DFT results

K2SbBiO6 (P4/mmm), at 4 GPa by GGA-PBEsol => DOS near EF (about ±0.2 eV) 0.254 states/eV per atom